Computed values

r2SCAN+rVV10 predicts that the etch step (*Ge)2GeBr2 + Cl(g) → (*Ge)GeBr2Cl + *Ge• (Cl• breaking the Ge-Ge back bond; once the site has reacted with 1 Br2) on Ge(111) with one Br on each top Ge atom (surface area of 1.25 nm² per cell) (remark: an adsorbed atom starts beneath the surface; includes the strain of a crowded layer; its electronic state is in doubt; other bonds change too; without the halogen atom's spin-orbit coupling) has a zero-point correction to ΔE_r, infinitely separated reactants to product of 0.02 eV.